Simulation summary

SiMe4 adsorbed on bare β-Ga2O3(010), molecularly adsorbed at 0.73 per nm² by r²SCAN+rVV10 (remark: the surface is metastable, as it has a lower form) => shortest bond from adsorbate C to surface Ga 2.51 Å, largest adsorption-induced change in Si-C bond length 0.023 Å, largest adsorption-induced change in C-H bond length 0.015 Å